First-principles data

r2SCAN+rVV10 gives a neutral Te atom on P's site in H-passivated InP(001) with a 2×2 reconstruction (one hydrogen atom per dimer, 1.39 nm² surface cell) (remark: this method missed its lab check; the dopant has lost some of that site's bonds) a segregation energy from the ninth atomic layer to the top atomic layer (a threefold site next to one anion) (negative if favourable) of -1.02 eV.